Simulation summary

DFT-r2SCAN predicts that Bi1 Sc2 (I4/mmm) has a logarithmic volume derivative of the magnetic moment of 1.58 and a B of 62.8 GPa.

DFT-r2SCAN gives Al1 Ni1 Pt3 (Cmcm) a logarithmic volume derivative of the magnetic moment of 1.34 and a B of 229 GPa.

DFT-r2SCAN gives Ca2ZrRuO6 (P21/c) a logarithmic volume derivative of the magnetic moment of 0.07 and a B of 176 GPa.

DFT-r2SCAN gives Ga2 Sc3 Zn4 (C2/m) a logarithmic volume derivative of the magnetic moment of -0.83 and a B of 87.2 GPa.

DFT-r2SCAN predicts that ScW2Mn9 (C2) has a logarithmic volume derivative of the magnetic moment of 1.48 and a B of 90.4 GPa.

DFT-r2SCAN predicts that Bi1 Ir1 O8 Y2 (Cmmm) has a logarithmic volume derivative of the magnetic moment of 0.26 and a B of 155 GPa.

DFT-r2SCAN gives Co1 Ni2 Sn4 (R-3m) a logarithmic volume derivative of the magnetic moment of 2.12 and a B of 101 GPa.

DFT-r2SCAN gives Nb2WFe (P4/mmm) a logarithmic volume derivative of the magnetic moment of 2.53 and a B of 196 GPa.

r2SCAN+U predicts that SrMoO3 (P4/mmm) has a logarithmic volume derivative of the magnetic moment of 0.81 and a B of 181 GPa.

DFT-r2SCAN gives BaSr2 (Immm) a logarithmic volume derivative of the magnetic moment of 0.55 and a B of 10.3 GPa.

DFT-r2SCAN predicts that Cu1 Mg1 Mn1 Rh1 (I-4m2) has a logarithmic volume derivative of the magnetic moment of 0.43 and a B of 122 GPa.

r2SCAN+rVV10 predicts that rock-salt GdSb has a logarithmic volume derivative of the magnetic moment of 0.02 and a B of 63.1 GPa.

DFT-r2SCAN predicts that O1 Sc2 Ti1 Zn1 (P4/mmm) has a logarithmic volume derivative of the magnetic moment of 1.71 and a B of 116 GPa.

DFT-r2SCAN predicts that Au4 Mg1 Mn1 (P4/mmm) has a logarithmic volume derivative of the magnetic moment of 0.28 and a B of 116 GPa.

DFT-r2SCAN gives Cu3 Mn1 (Pmmn) a logarithmic volume derivative of the magnetic moment of 0.31 and a B of 138 GPa.

DFT-r2SCAN gives Ca3Ag(CO3)4 (C2) a logarithmic volume derivative of the magnetic moment of 0.21 and a B of 64.7 GPa.

DFT-r2SCAN gives ScNb3Fe8 (R3m) a logarithmic volume derivative of the magnetic moment of 1.23 and a B of 157 GPa.

DFT-r2SCAN gives Au1 Ni3 Pd2 Se8 (R3m) a logarithmic volume derivative of the magnetic moment of 5.14 and a B of 91.4 GPa.

DFT-r2SCAN gives Ge1 Ru2 V1 (Fm-3m) a logarithmic volume derivative of the magnetic moment of 1.49 and a B of 257 GPa.

r2SCAN+rVV10 predicts that Cr1 Te4 Ti1 (P2/m) has a logarithmic volume derivative of the magnetic moment of 0.27 and a B of 29.2 GPa.

DFT-r2SCAN predicts that Mn1 Ni9 Zr2 (P4/mmm) has a logarithmic volume derivative of the magnetic moment of 0.95 and a B of 182 GPa.

DFT-r2SCAN gives Al2 C1 Ti6 (Fm-3m) a logarithmic volume derivative of the magnetic moment of 1.77 and a B of 133 GPa.

DFT-r2SCAN predicts that Fe1 Ga12 Ho4 (Im-3m) (remark: 4f moments left out) has a logarithmic volume derivative of the magnetic moment of 1.20 and a B of 85.5 GPa.

DFT-r2SCAN predicts that Eu1 Pd1 Sn1 (Pnma) has a logarithmic volume derivative of the magnetic moment of 0.03 and a B of 72.7 GPa.

DFT-r2SCAN predicts that Ag1 Co4 Sc5 (P4/mmm) has a logarithmic volume derivative of the magnetic moment of 1.78 and a B of 94.7 GPa.

DFT-r2SCAN predicts that Ti4CrRu3 (P4/mmm) has a logarithmic volume derivative of the magnetic moment of 2.86 and a B of 194 GPa.

DFT-r2SCAN gives Ge2 La1 Mn1 Ni1 (I-4m2) a logarithmic volume derivative of the magnetic moment of 0.36 and a B of 100 GPa.

DFT-r2SCAN gives Cu1 Ga4 Mn1 Sc2 (Amm2) a logarithmic volume derivative of the magnetic moment of 0.91 and a B of 94.7 GPa.

DFT-r2SCAN gives Ce1 In1 Pt1 (P-62m) a logarithmic volume derivative of the magnetic moment of 1.95 and a B of 91.1 GPa.

DFT-r2SCAN predicts that Co9 Cr2 Ti1 (R3m) has a logarithmic volume derivative of the magnetic moment of 1.84 and a B of 169 GPa.

r2SCAN+U gives Ba3 Fe2 O8 Y1 (P-3m1) a logarithmic volume derivative of the magnetic moment of 0.04 and a B of 83.5 GPa.

DFT-r2SCAN predicts that Ge8 V11 (Pnma) has a logarithmic volume derivative of the magnetic moment of 7.71 and a B of 129 GPa.